Simulation summary

Mo4C3 in I4/mmm | MACE-MPA-0 (machine-learned potential) | cell volume per atom: 11.3 Å^3/atom
NiZnSi in Pmmm | DFT (PBEsol) (remark: without LO-TO splitting) | highest-frequency Γ mode without LO–TO splitting: 408 1/cm
MgPb5 in P-62m | DFT (PBEsol) | calculated energy band gap: 0.00 eV
Li2GeSe2Te in Imm2 | DFT (PBEsol) (remark: doubtful) | ⟨ε∞⟩: 6.800 | long-wavelength index of refraction (isotropic average): 2.608